According to r²SCAN, C trapped at a vacancy of N in Nb2N (P-31m) (the lowest of the inequivalent N sites, C next to 6 Nb) has a ħω_min of the three C normal modes (frozen host) of 76 meV, a second-lowest of the three local vibrational mode energies of C (host atoms fixed) of 78 meV and an energy of the highest of the three local vibrational modes of C in a frozen host lattice of 78 meV.
According to r²SCAN, interstitial C in RhSi (Pnma) (most stable site, C next to 3 Si and 2 Rh, host Si displaced off the lattice sites) has a ħω_min of the three C normal modes (frozen host) of 51 meV, a second-lowest of the three local vibrational mode energies of C (host atoms fixed) of 72 meV and an energy of the highest of the three local vibrational modes of C in a frozen host lattice of 105 meV.